crystal, space group, case, theory, remark, result
cubic CoSi2 (cobalt disilicide), Fm-3m, "H_i defect, a further low-energy site, H surrounded by 2 Si and 2 Co, offset 1.33 Å from the closest undisplaced Si position", DFT (r2SCAN), not checked against measurements, "E − E_ref (no ZPE, ref. = most stable site in r2SCAN, with H adjacent to 1 Co) 0.17 eV"
trigonal V2N (divanadium nitride), P-31m, "O_i defect, alternative local-minimum site for O (6 V, 1 N neighbours, host N displaced off lattice), 1.89 Å from the nearest ideal V position", r2SCAN+rVV10 on rescaled r2SCAN geometries, not checked against measurements, "E − E_ref (no ZPE, ref. = most stable site in r2SCAN, with O adjacent to 6 V + 2 N) 0.07 eV"
cubic RuSi (ruthenium monosilicide), Pm-3m, "Br_i defect, alternative low-energy site, Br kicks out a host Si atom and occupies its site, coordinated by 8 Ru and 7 Si, 0.13 Å from the nearest ideal Si position, with host Si displaced off-lattice", DFT (r2SCAN), "not checked against measurements; the small cell strains the interstitial, raising its energy", "energy relative to r2SCAN's most stable site (Br next to 2 Si and 4 Ru, host Si displaced off the lattice sites), without zero-point energy 0.20 eV"